Relaxed structures from a DFT study of Si on Ga's site at the Ga core of the 90° Shockley partial in GaSb (F-43m)

They can include metastable forms and reference structures, such as a clean host or a free molecule. Learned potentials proposed many of the starting structures, and made any amorphous part.

The defect in the dipole's cell (Ga287Sb288Si, charge -1), relaxed in r2SCAN:
576
Lattice="21.2393 -21.3152 0.0118 23.7565 21.3152 -0.032 0 0 17.3492" pbc="T T T"
Sb 22.115 -18.209 0.016
Ga 24.585 -17.307 0.018
Sb 24.48 -14.652 0.012
Sb 16.966 -14.646 0.014
Ga 19.473 -13.756 0.018
Ga 26.942 -13.717 0.009
Sb 11.877 -11.114 0.023
Sb 19.438 -11.093 0.015
Sb 26.91 -11.08 0.004
Ga 21.946 -10.209 0.012
Sb 21.977 -7.551 0.015
Sb 29.409 -7.579 -0.002
Ga 16.981 -6.653 0.006
Ga 24.483 -6.658 0.009
Ga 31.899 -6.731 0.017
Ga 9.309 -6.627 0.021
Sb 31.918 -4.101 0.004
Sb 39.191 -4.075 -0.014
Sb 9.214 -3.954 0.023
Sb 17.104 -3.99 0.003
Sb 24.597 -4.002 0.015
Ga 4.149 -3.104 0.018
Ga 19.657 -3.112 0.009
Ga 27.101 -3.097 0.003
Sb 20.006 -0.465 0.012
Sb 27.414 -0.455 0.002
Sb 41.349 -0.469 -0.016
Ga 1.252 0.45 0.033
Ga 38.837 0.395 -0.014
Ga 22.521 0.453 -0.003
Sb 38.339 3.044 0.001
Sb 22.858 3.101 0.006
Sb 30.432 3.054 -0.008
Sb 15.526 3.227 0.015
Ga 33.041 3.864 0.04
Ga 25.388 4.002 0.005
Ga 40.827 4.006 -0.007
Ga 18.006 4.057 0.005
Sb 33.089 6.571 0.009
Sb 18.069 6.687 0.005
Sb 25.505 6.662 0.003
Ga 28.029 7.544 0.006
Ga 35.618 7.499 -0.006
Ga 20.555 7.568 -0.002
Sb 20.575 10.214 -0.002
Sb 28.065 10.21 0
Ga 15.61 11.051 0.015
Ga 23.064 11.108 -0.009
Ga 30.585 11.091 0.008
Sb 15.58 13.684 0.045
Sb 23.024 13.763 -0.015
Sb 30.559 13.765 -0.005
Ga 18.044 14.6 -0.015
Ga 25.516 14.655 -0.014
Sb 25.412 17.312 -0.021
Ga 20.393 18.186 -0.017
Ga 34.398 -3.288 0.108
Sb 3.799 -0.445 0.095
Ga 8.567 0.46 0.075
Ga 14.97 0.667 0.346
Sb 34.714 -0.694 0.426
Ga 12.681 0.678 1.325
Sb 13.224 -3.852 1.998
Sb 37.433 -0.568 1.999
Sb 11.88 3.153 2.029
Sb 30.629 -11.101 2.14
Ga 13.168 -6.549 2.094
Ga 37.992 -3.146 2.149
Ga 15.857 -3.049 2.149
Sb 31.001 -0.487 2.115
Ga 42.538 0.463 2.141
Ga 7.014 4.066 2.14
Ga 14.289 4.155 2.139
Ga 9.416 7.588 2.094
Sb 21.658 17.287 2.143
Ga 24.124 18.192 2.145
Sb 18.382 -18.201 2.18
Ga 20.866 -17.297 2.186
Sb 20.747 -14.644 2.182
Sb 28.186 -14.615 2.158
Ga 15.646 -13.807 2.184
Ga 23.237 -13.755 2.179
Sb 15.645 -11.115 2.176
Sb 23.196 -11.101 2.177
Ga 33.13 -10.283 2.159
Ga 10.621 -10.174 2.192
Ga 18.168 -10.214 2.186
Ga 25.684 -10.2 2.177
Sb 33.117 -7.663 2.161
Sb 25.709 -7.551 2.177
Sb 10.634 -7.472 2.184
Sb 18.205 -7.54 2.195
Ga 35.585 -6.783 2.243
Ga 20.733 -6.662 2.187
Ga 28.203 -6.669 2.165
Sb 5.459 -3.97 2.195
Sb 20.855 -4 2.197
Sb 28.292 -4.018 2.168
Ga 23.381 -3.098 2.183
Ga 30.788 -3.147 2.175
Ga 7.965 -3.024 2.238
Sb 23.664 -0.446 2.199
Ga 18.904 0.445 2.214
Ga 26.196 0.462 2.158
Sb 4.587 3.1 2.175
Sb 19.152 3.099 2.178
Sb 26.625 3.103 2.174
Ga 36.936 3.832 2.167
Ga 21.651 4 2.177
Ga 29.201 3.969 2.172
Sb 36.878 6.549 2.157
Sb 29.29 6.644 2.174
Sb 21.766 6.656 2.169
Sb 14.355 6.762 2.17
Ga 31.841 7.489 2.192
Ga 16.852 7.564 2.174
Ga 24.267 7.56 2.17
Sb 16.858 10.194 2.178
Sb 24.306 10.22 2.164
Sb 31.868 10.189 2.174
Ga 19.333 11.095 2.166
Ga 26.812 11.114 2.165
Sb 19.291 13.74 2.159
Sb 26.789 13.778 2.16
Ga 21.766 14.637 2.155
Ga 29.297 14.679 2.166
Sb 23.801 20.852 2.153
Sb 35.569 -4.156 2.291
Sb 16.412 -0.437 2.258
Ga 5.098 0.46 2.252
Sb 34.28 2.978 2.25
Sb 7.696 -0.358 2.422
Ga 33.476 0.417 2.467
Sb 12.656 -0.382 3.859
Ga 38.758 0.421 4.134
Ga 12.069 -2.977 4.225
Ga 10.666 4.117 4.227
Sb 10.658 6.742 4.249
Sb 16.969 -14.654 4.347
Sb 24.478 -14.655 4.347
Ga 19.477 -13.762 4.349
Ga 26.953 -13.76 4.343
Sb 19.444 -11.1 4.348
Sb 26.905 -11.117 4.34
Ga 14.386 -10.162 4.331
Ga 21.951 -10.214 4.347
Ga 29.388 -10.25 4.317
Sb 21.985 -7.556 4.349
Sb 29.382 -7.62 4.329
Sb 14.404 -7.464 4.306
Ga 31.881 -6.841 4.325
Ga 24.488 -6.656 4.345
Sb 31.878 -4.228 4.316
Sb 24.603 -4.002 4.346
Sb 39.212 -4.044 4.319
Ga 27.11 -3.107 4.337
Sb 27.364 -0.453 4.337
Sb 41.319 -0.462 4.279
Ga 29.863 0.429 4.282
Ga 1.258 0.457 4.332
Sb 15.437 3.101 4.281
Sb 22.862 3.104 4.349
Sb 38.33 3.067 4.318
Sb 8.203 3.23 4.331
Ga 17.927 3.982 4.338
Ga 25.392 4.008 4.34
Ga 40.834 3.998 4.31
Sb 18.04 6.634 4.338
Sb 25.513 6.673 4.338
Ga 20.529 7.534 4.336
Ga 35.625 7.495 4.332
Ga 13.132 7.607 4.338
Ga 28.038 7.564 4.335
Sb 13.124 10.226 4.339
Sb 20.563 10.187 4.329
Sb 28.086 10.237 4.332
Ga 15.624 11.046 4.35
Ga 23.05 11.092 4.333
Ga 30.611 11.138 4.332
Sb 23.014 13.748 4.326
Sb 30.619 13.828 4.327
Ga 18.054 14.625 4.328
Ga 25.503 14.641 4.326
Sb 25.391 17.296 4.317
Ga 20.42 18.2 4.309
Sb 22.122 -18.206 4.354
Ga 24.593 -17.304 4.357
Sb 11.878 -11.115 4.355
Ga 16.951 -6.612 4.361
Ga 9.384 -6.507 4.36
Sb 17.038 -3.939 4.374
Sb 9.411 -3.795 4.364
Ga 4.118 -3.119 4.352
Ga 19.612 -3.089 4.363
Sb 3.77 -0.458 4.353
Ga 15.141 0.431 4.396
Ga 22.495 0.456 4.399
Sb 30.428 3.052 4.362
Ga 33.061 3.87 4.432
Sb 33.09 6.575 4.389
Sb 15.606 13.67 4.369
Ga 34.3 -3.297 4.462
Sb 19.953 -0.441 4.452
Ga 8.793 0.667 4.705
Sb 33.827 -0.7 4.928
Ga 11.076 0.662 5.694
Sb 31.21 -0.656 6.276
Sb 37.737 -0.479 6.381
Ga 42.544 0.457 6.448
Sb 11.824 3.147 6.368
Ga 9.425 7.587 6.437
Sb 18.363 -18.207 6.518
Ga 20.855 -17.309 6.524
Sb 20.741 -14.651 6.522
Sb 28.188 -14.608 6.525
Ga 23.234 -13.764 6.52
Ga 15.697 -13.744 6.512
Sb 15.668 -11.068 6.499
Sb 23.191 -11.108 6.518
Sb 30.634 -11.095 6.485
Ga 10.62 -10.175 6.522
Ga 18.19 -10.197 6.514
Ga 25.681 -10.214 6.509
Ga 33.121 -10.239 6.516
Sb 25.703 -7.565 6.513
Sb 33.115 -7.616 6.52
Sb 10.63 -7.476 6.525
Sb 18.225 -7.534 6.512
Ga 35.606 -6.795 6.544
Ga 20.75 -6.656 6.516
Ga 28.199 -6.7 6.503
Ga 13.162 -6.554 6.496
Sb 28.269 -4.056 6.508
Sb 5.429 -4.008 6.511
Sb 20.874 -3.999 6.515
Sb 13.21 -3.862 6.483
Ga 30.765 -3.253 6.472
Ga 7.92 -3.054 6.51
Ga 23.404 -3.099 6.518
Ga 37.973 -3.145 6.476
Sb 23.736 -0.45 6.54
Ga 26.251 0.472 6.528
Sb 4.591 3.115 6.514
Sb 19.12 3.089 6.516
Sb 26.618 3.117 6.516
Ga 14.307 4.014 6.464
Ga 21.635 3.989 6.512
Ga 29.176 3.994 6.506
Ga 37.043 3.974 6.509
Ga 7.033 4.074 6.524
Sb 21.756 6.65 6.508
Sb 36.949 6.648 6.499
Sb 14.334 6.66 6.486
Sb 29.28 6.662 6.509
Ga 16.824 7.527 6.502
Ga 24.262 7.546 6.506
Ga 31.82 7.535 6.525
Sb 16.85 10.164 6.512
Sb 24.301 10.206 6.502
Sb 31.858 10.219 6.508
Ga 19.329 11.071 6.495
Ga 26.807 11.095 6.502
Sb 19.299 13.717 6.483
Sb 26.775 13.757 6.495
Ga 21.768 14.643 6.494
Ga 29.28 14.648 6.491
Sb 21.667 17.298 6.481
Ga 24.137 18.205 6.489
Sb 23.847 20.871 6.491
Sb 35.579 -4.169 6.577
Ga 15.801 -3.006 6.564
Sb 7.336 -0.439 6.618
Ga 4.859 0.454 6.564
Ga 18.649 0.452 6.608
Sb 34.525 3.039 6.591
Sb 16.041 -0.345 6.756
Ga 35.276 0.457 6.795
Sb 11.073 -0.407 8.204
Ga 10.675 4.105 8.541
Sb 14.437 -7.503 8.65
Sb 39.215 -4.09 8.625
Ga 11.707 -3 8.552
Sb 27.56 -0.457 8.62
Sb 41.395 -0.464 8.634
Ga 30.158 0.43 8.589
Ga 38.892 0.408 8.57
Sb 30.481 3.081 8.643
Sb 10.647 6.727 8.604
Ga 13.132 7.57 8.646
Ga 18.058 14.586 8.646
Ga 20.411 18.186 8.647
Sb 22.121 -18.207 8.696
Ga 24.591 -17.306 8.691
Sb 16.97 -14.641 8.686
Sb 24.489 -14.65 8.689
Ga 19.478 -13.752 8.691
Ga 26.954 -13.717 8.684
Sb 11.88 -11.099 8.695
Sb 19.443 -11.088 8.688
Sb 26.923 -11.075 8.681
Ga 14.4 -10.187 8.675
Ga 21.952 -10.204 8.686
Ga 29.413 -10.2 8.655
Sb 29.433 -7.558 8.673
Sb 21.987 -7.544 8.688
Ga 24.496 -6.65 8.684
Ga 31.927 -6.695 8.687
Ga 9.301 -6.624 8.693
Ga 16.979 -6.643 8.683
Sb 9.213 -3.957 8.696
Sb 17.099 -3.982 8.678
Sb 24.621 -3.991 8.687
Sb 31.972 -4.049 8.685
Ga 4.151 -3.104 8.696
Ga 19.653 -3.105 8.69
Ga 27.139 -3.097 8.682
Sb 19.998 -0.457 8.699
Ga 1.264 0.453 8.733
Ga 22.526 0.453 8.694
Sb 38.347 3.048 8.671
Sb 8.267 3.107 8.656
Sb 22.856 3.102 8.685
Sb 15.512 3.233 8.678
Ga 33.087 3.903 8.707
Ga 25.388 4.002 8.688
Ga 40.837 4.01 8.664
Ga 17.994 4.057 8.682
Sb 33.099 6.599 8.677
Sb 18.066 6.689 8.678
Sb 25.502 6.662 8.681
Ga 28.029 7.537 8.685
Ga 35.629 7.518 8.664
Ga 20.551 7.571 8.674
Sb 13.126 10.194 8.656
Sb 20.573 10.218 8.672
Sb 28.064 10.205 8.676
Ga 15.619 11.038 8.677
Ga 23.063 11.11 8.67
Ga 30.581 11.09 8.683
Sb 15.595 13.665 8.698
Sb 23.025 13.764 8.665
Sb 30.555 13.763 8.669
Ga 25.516 14.657 8.665
Sb 25.414 17.313 8.659
Ga 34.479 -3.272 8.791
Sb 3.807 -0.446 8.796
Ga 8.605 0.431 8.753
Ga 14.935 0.679 9.045
Sb 35.015 -0.689 9.195
Ga 12.632 0.7 10.023
Sb 37.589 -0.657 10.608
Sb 13.215 -3.834 10.691
Sb 11.874 3.188 10.684
Sb 28.19 -14.626 10.837
Sb 15.652 -11.106 10.848
Sb 23.203 -11.095 10.85
Sb 30.627 -11.093 10.822
Ga 33.125 -10.273 10.836
Ga 25.692 -10.192 10.85
Sb 33.112 -7.65 10.845
Ga 28.221 -6.654 10.842
Ga 13.165 -6.536 10.784
Ga 38.019 -3.263 10.815
Ga 15.853 -3.051 10.829
Ga 26.332 0.447 10.824
Ga 42.514 0.465 10.826
Sb 26.651 3.099 10.841
Ga 36.935 3.856 10.829
Ga 7.024 4.048 10.79
Ga 14.29 4.167 10.804
Sb 29.303 6.626 10.842
Sb 36.887 6.568 10.827
Sb 21.762 6.66 10.845
Sb 14.356 6.771 10.841
Ga 9.413 7.597 10.769
Ga 16.854 7.57 10.847
Ga 24.265 7.56 10.848
Sb 24.305 10.22 10.842
Sb 31.869 10.193 10.847
Ga 19.332 11.097 10.841
Ga 26.812 11.113 10.841
Sb 19.288 13.741 10.836
Sb 26.789 13.778 10.837
Ga 21.763 14.639 10.832
Ga 29.298 14.679 10.842
Sb 21.651 17.29 10.822
Ga 24.119 18.195 10.823
Sb 23.782 20.854 10.839
Sb 18.382 -18.197 10.857
Ga 20.868 -17.294 10.861
Sb 20.749 -14.64 10.856
Ga 15.654 -13.796 10.855
Ga 23.239 -13.75 10.851
Ga 10.623 -10.17 10.867
Ga 18.175 -10.208 10.859
Sb 10.633 -7.469 10.855
Sb 18.214 -7.533 10.866
Sb 25.725 -7.541 10.85
Ga 35.603 -6.845 10.901
Ga 20.744 -6.656 10.86
Sb 5.46 -3.968 10.873
Sb 20.874 -3.993 10.866
Sb 28.332 -4 10.851
Ga 23.407 -3.092 10.856
Ga 30.836 -3.127 10.871
Ga 7.966 -3.022 10.908
Sb 31.148 -0.473 10.85
Sb 16.386 -0.435 10.944
Sb 23.757 -0.444 10.853
Ga 18.885 0.448 10.898
Sb 34.298 3.019 10.919
Sb 4.591 3.099 10.852
Sb 19.148 3.102 10.852
Ga 29.23 3.944 10.857
Ga 21.648 4.003 10.853
Ga 31.847 7.494 10.868
Sb 16.857 10.197 10.853
Sb 35.597 -4.234 10.953
Ga 5.111 0.462 10.951
Sb 7.723 -0.352 11.114
Ga 33.663 0.427 11.128
Sb 12.625 -0.359 12.607
Ga 12.037 -2.985 12.922
Sb 41.237 -0.464 12.936
Ga 38.654 0.434 12.897
Sb 15.441 3.108 12.944
Ga 10.659 4.131 12.862
Sb 10.658 6.752 12.928
Sb 22.122 -18.203 13.029
Ga 24.593 -17.297 13.027
Sb 16.965 -14.657 13.02
Sb 24.477 -14.649 13.022
Ga 19.474 -13.763 13.022
Ga 26.952 -13.754 13.012
Sb 11.881 -11.114 13.028
Sb 19.446 -11.101 13.021
Sb 26.91 -11.109 13.014
Ga 14.39 -10.166 13.005
Ga 21.954 -10.213 13.019
Ga 29.391 -10.232 12.997
Sb 21.994 -7.554 13.02
Sb 29.392 -7.599 13.012
Sb 14.412 -7.468 12.98
Ga 31.886 -6.79 13.011
Ga 16.959 -6.615 13.033
Ga 24.498 -6.65 13.018
Ga 9.384 -6.524 13.036
Sb 31.918 -4.175 13.027
Sb 39.207 -4.064 13.028
Sb 24.626 -3.996 13.018
Sb 17.051 -3.942 13.042
Sb 9.396 -3.812 13.039
Ga 4.112 -3.12 13.027
Ga 19.626 -3.089 13.03
Ga 27.136 -3.095 13.021
Sb 3.755 -0.46 13.029
Sb 27.472 -0.452 13.03
Ga 1.239 0.457 13.017
Ga 22.535 0.452 13.041
Sb 22.872 3.103 13.014
Sb 38.308 3.086 12.991
Sb 8.206 3.241 13.011
Ga 17.934 3.989 13.014
Ga 25.406 3.998 13.011
Ga 40.828 3.994 12.986
Sb 18.037 6.64 13.014
Sb 25.519 6.664 13.007
Ga 20.528 7.539 13.013
Ga 35.627 7.497 13.007
Ga 13.134 7.608 13.01
Ga 28.046 7.551 13.004
Sb 13.121 10.226 13.014
Sb 20.558 10.191 13.007
Sb 28.089 10.227 13.002
Ga 15.624 11.037 13.032
Ga 23.047 11.094 13.01
Ga 30.612 11.13 13.008
Sb 23.009 13.75 13.004
Sb 30.617 13.821 13.002
Ga 18.049 14.607 13.013
Ga 25.5 14.641 13.001
Sb 25.384 17.297 12.995
Ga 20.404 18.2 12.987
Ga 34.377 -3.293 13.096
Sb 19.984 -0.443 13.106
Ga 15.144 0.448 13.095
Ga 30.022 0.373 13.104
Sb 30.449 3.034 13.053
Ga 33.056 3.881 13.109
Sb 33.094 6.581 13.063
Sb 15.6 13.658 13.058
Ga 8.804 0.694 13.416
Sb 33.955 -0.724 13.458
Si 11.093 0.699 14.426
Sb 11.802 3.154 15.02
Sb 13.23 -3.877 15.143
Sb 37.679 -0.495 15.145
Ga 42.471 0.447 15.129
Ga 14.333 3.986 15.144
Ga 9.422 7.585 15.116
Sb 18.352 -18.208 15.194
Ga 20.847 -17.311 15.196
Sb 20.734 -14.652 15.196
Sb 28.181 -14.598 15.197
Ga 15.694 -13.754 15.188
Ga 23.228 -13.762 15.194
Sb 15.67 -11.079 15.171
Sb 23.19 -11.105 15.192
Sb 30.631 -11.097 15.161
Ga 10.623 -10.184 15.2
Ga 18.19 -10.203 15.187
Ga 25.68 -10.205 15.181
Ga 33.118 -10.24 15.19
Sb 25.708 -7.555 15.189
Sb 33.106 -7.619 15.197
Sb 10.634 -7.484 15.201
Sb 18.229 -7.54 15.184
Ga 35.595 -6.793 15.231
Ga 20.753 -6.661 15.186
Ga 28.202 -6.673 15.182
Ga 13.168 -6.573 15.171
Sb 5.425 -4.011 15.185
Sb 20.879 -4.004 15.183
Sb 28.294 -4.029 15.194
Ga 37.953 -3.155 15.181
Ga 7.919 -3.071 15.185
Ga 23.407 -3.102 15.184
Ga 30.776 -3.144 15.167
Ga 15.823 -3.011 15.233
Sb 31.368 -0.58 15.176
Sb 23.738 -0.454 15.194
Ga 4.861 0.463 15.22
Ga 26.249 0.461 15.181
Sb 4.587 3.121 15.186
Sb 19.13 3.09 15.186
Sb 26.625 3.108 15.188
Ga 21.645 3.987 15.179
Ga 29.185 3.993 15.188
Ga 37.02 3.968 15.198
Ga 7.025 4.087 15.201
Sb 14.319 6.64 15.16
Sb 21.761 6.649 15.179
Sb 36.944 6.641 15.174
Sb 29.282 6.66 15.183
Ga 16.815 7.517 15.184
Ga 24.268 7.543 15.176
Ga 31.822 7.527 15.205
Sb 16.839 10.159 15.199
Sb 24.303 10.204 15.173
Sb 31.861 10.212 15.185
Ga 19.321 11.066 15.177
Ga 26.81 11.092 15.172
Sb 19.288 13.714 15.174
Sb 26.776 13.754 15.166
Ga 21.756 14.645 15.169
Ga 29.282 14.643 15.165
Sb 21.652 17.302 15.163
Ga 24.123 18.206 15.164
Sb 23.795 20.868 15.157
Sb 35.56 -4.173 15.265
Sb 7.345 -0.447 15.289
Ga 18.683 0.45 15.266
Sb 34.5 3.039 15.267
Sb 16.078 -0.352 15.423
Ga 35.196 0.45 15.432
Sb 11.048 -0.393 16.856
Ga 11.72 -3.03 17.191
Ga 29.962 0.406 17.214
Ga 14.399 -10.206 17.346
Ga 29.4 -10.215 17.33
Sb 14.443 -7.524 17.32
Sb 8.243 3.126 17.341
Ga 10.667 4.076 17.253
Sb 10.65 6.706 17.273
Ga 13.133 7.561 17.325
Sb 13.124 10.186 17.326
